Computed values

| crystal | space group | system | functional | result |
|---|---|---|---|---|
| Hf2NiP | P2_1/m, #11 | (010) slab, film thickness 7.1 Å | MACE-MPA-0 (machine-learned potential) | surface energy 2.0 J/m2 |
| CaPd4Ga6 | P-6m2, #187 | - | DFT-PBEsol | elastic constant C33 136.9 GPa; elastic constant C44 37.48 GPa; Poisson's ratio (Hill average) 0.399 |